DFT results

crystal & space group & system & theory & remark & result \\
\hline
Mg2Pt6B & Fm-3m & neutral Mg-on-Pt antisite, 36-atom cell & r²SCAN+D3(BJ)-ATM & - & mean density of states in a window of roughly ±0.4 eV centred on EF 0.307 states/eV per atom \\
Hf2S3TaTe3 & - & P at the Te position (P_Te) (site 2 of 3) in a sheet, 1 of 9 replaced & r²SCAN+D3(BJ) & - & mean density of states in a window of roughly ±0.4 eV centred on EF 0.316 states/eV per atom \\
tetragonal Si2WZr2 & P4/mbm & neutral Si monovacancy (V_Si), calculated in a cell of 30 atoms & HISS & - & mean density of states in a window of roughly ±0.4 eV centred on EF 0.318 states/eV per atom \\
Pt2Sn3 & P63/mmc & Cu substituting for Pt, 8.33% Cu & r2SCAN & - & mean density of states in a window of roughly ±0.4 eV centred on EF 0.291 states/eV per atom \\
hexagonal In3Ir2Mg3Rh & P-62m & neutral In antisite on the Ir site (In_Ir), calculated in a cell of 27 atoms & HSE06 & - & mean density of states in a window of roughly ±0.4 eV centred on EF 0.360 states/eV per atom \\
monoclinic PSSc4Se2 & P2/m & - & vdW-DF-cx & - & mean density of states in a window of roughly ±0.4 eV centred on EF 0.471 states/eV per atom \\
CaLaPd5P2 & P4/mmm & Y substituting for La, 1 in 4 & HSE06 & - & mean density of states in a window of roughly ±0.4 eV centred on EF 0.163 states/eV per atom \\
Ta15GeCo8 & Imm2 & - & r²SCAN+SOC & doubtful: the average over energy may be far from the value at the Fermi level itself, and can even change the other way & mean density of states in a window of roughly ±0.4 eV centred on EF 0.857 states/eV per atom \\
rhombohedral La6O12Sn & R-3 & neutral O monovacancy (V_O) (next to 1 Sn), calculated in a cell of 38 atoms & r2SCAN & - & mean density of states in a window of roughly ±0.4 eV centred on EF 0.858 states/eV per atom \\
tetragonal Al4LaRhSi2 & P4/mmm & - & r2SCAN & - & mean density of states in a window of roughly ±0.4 eV centred on EF 0.287 states/eV per atom \\
MgZnGa6 & P4/mmm & - & HSEsol & - & mean density of states in a window of roughly ±0.4 eV centred on EF 0.331 states/eV per atom \\
Pt2NiAgCu8 & P2/m & neutral C interstitial, 24-atom cell & mBEEF & - & mean density of states in a window of roughly ±0.4 eV centred on EF 0.317 states/eV per atom \\
HfTi3Pd2 & P4mm & neutral Pd vacancy (8-fold site), 24-atom cell & r2SCAN & - & mean density of states in a window of roughly ±0.4 eV centred on EF 0.798 states/eV per atom \\
tetragonal AuRu2Y3 & P4/mmm & - & LDA & - & mean density of states in a window of roughly ±0.4 eV centred on EF 0.528 states/eV per atom \\
tetragonal Cu2MoTi5 & I4/mmm & - & HSE06 & - & mean density of states in a window of roughly ±0.4 eV centred on EF 0.965 states/eV per atom \\
Co & Fm-3m & Sc substituting for Co, 1 in 27 & r2SCAN & - & mean density of states in a window of roughly ±0.4 eV centred on EF 0.741 states/eV per atom; spin polarisation in the vicinity of the Fermi level -64.82 %; highest spin moment of any atom 1.960 Bohr magnetons \\
CoNi7 & P-6m2 & neutral Ni vacancy (site 3 of 3), 24-atom cell & HSE06 & doubtful: the cells may be in different spin or electronic states, so their differences needn't come from the stated change & mean density of states in a window of roughly ±0.4 eV centred on EF 0.229 states/eV per atom; spin polarisation in the vicinity of the Fermi level -14.54 %; net spin magnetization integrated over the cell 23.28 Bohr magnetons; highest spin moment of any atom 2.178 Bohr magnetons \\
tetragonal AgBaGe2Mg & I-4m2 & Sn at the Ge position (Sn_Ge), 1 of 10 replaced & r2SCAN & - & mean density of states in a window of roughly ±0.4 eV centred on EF 0.273 states/eV per atom \\
cubic Mn2Ti & Fd-3m & neutral Ti monovacancy (V_Ti), calculated in a cell of 24 atoms & r2SCAN & doubtful & mean density of states in a window of roughly ±0.4 eV centred on EF 0.977 states/eV per atom; spin polarisation in the vicinity of the Fermi level 15.21 %; net spin magnetization integrated over the cell 14.25 Bohr magnetons; highest spin moment of any atom 1.880 Bohr magnetons \\
hexagonal C2TaTi3 & P6_3/mmc & P at the C position (P_C), 1 of 16 replaced & PBEsol & - & mean density of states in a window of roughly ±0.4 eV centred on EF 0.613 states/eV per atom \\
tetragonal Mg3Si2 & P4/mbm & As at the Si position (As_Si), 1 of 16 replaced & PBEsol & - & mean density of states in a window of roughly ±0.4 eV centred on EF 0.313 states/eV per atom \\
cubic Fe4PtRh & F-43m & - & vdW-DF-cx & - & mean density of states in a window of roughly ±0.4 eV centred on EF 1.128 states/eV per atom; spin polarisation in the vicinity of the Fermi level 21.57 %; highest spin moment of any atom 2.333 Bohr magnetons \\
monoclinic Cu9LaSr2 & C2/m & - & r²SCAN+SOC & - & mean density of states in a window of roughly ±0.4 eV centred on EF 0.504 states/eV per atom \\
ScPd5In2 & I4/mmm & neutral In-on-Sc antisite, 32-atom cell & rMS-RPBEl & - & mean density of states in a window of roughly ±0.4 eV centred on EF 0.334 states/eV per atom \\